First-principles data

GAM run on PbSiC in Cm finished: ΔHf = 0.71 eV atom⁻¹
GGA-PBEsol run on NaAlSe2O8 in C2/m finished: atomic volume = 12.9 Å³/atom
PET-OMat-S (machine-learned potential) run on PbGe13 in I-4m2 finished: minimum optical phonon frequency ω_min at the Γ point (imaginary modes negative) = 32.89 1/cm, direction-averaged lattice contribution to the thermal conductivity at 300 K = 12.08 W m⁻¹ K⁻¹, lattice contribution to the thermal conductivity normal to the c axis at 300 K = 15.45 W m⁻¹ K⁻¹, isotropic average of the lattice thermal conductivity tensor at 300 K in the absence of isotopic disorder = 12.94 W m⁻¹ K⁻¹
MS-B86bl run on GdScO2 in R-3m finished: net magnetic moment μ = 1.75 μB/atom
HSE run on MgHgSn2P4 in I-4, uniaxial strain ∥ [001]: -1.6% finished: calculated bandgap energy = 1.29 eV
HSEsol run on SrPbCdO2Br2 in Cm finished: calculated lowest direct bandgap = 3.785 eV, reciprocal of the direction-averaged inverse hole effective mass = 1.441 m_e, isotropic shear modulus μ (Hill approximation) = 19.09 GPa, Young's modulus (Voigt–Reuss–Hill average) = 49.66 GPa, ν (Hill average) = 0.301, polycrystalline P-wave velocity = 3.249 km/s
HSE run on SiO2 in C2, -0.8% biaxial strain in the (010) plane finished: longest Si bond length in the first coordination shell = 1.610 Å
rVV10 run on IBr in P21/c, at 1 GPa finished: minimum optical phonon frequency ω_min at the Γ point (imaginary modes negative) = 23.35 1/cm
optB86b-vdW run on Ti4SnC2Se in P-6m2 finished: ΔHf = -0.99 eV atom⁻¹
GGA-PBEsol run on CdIn4P4Se in R3m finished: calculated bandgap energy = 0.42 eV
DFT-LDA run on Sr2SbBr in I41/amd (remark: doubtful) finished: static k value = 14.9
GFN1-xTB (tight binding) run on TaPt8 in I4/mmm finished: atomic volume = 16.6 Å³/atom
GGA-PBEsol run on In3PS3 in Cm finished: atomic volume = 26.3 Å³/atom
r²SCAN run on CaZnAuAl in Cmc21 finished: calculated bandgap energy = 0.00 eV
rMGGAC run on Si2CGe in P63mc, -2.25% biaxial strain parallel to (0001) finished: electronic density of states near the Fermi level (within about 0.2 eV) = 0.161 states/eV per atom
r²SCAN run on TlHF2 in R-3m, +1% uniaxial strain along [0001], other dimensions held (remark: without LO-TO splitting) finished: highest phonon wavenumber at q = 0 (without LO–TO splitting) = 1203 1/cm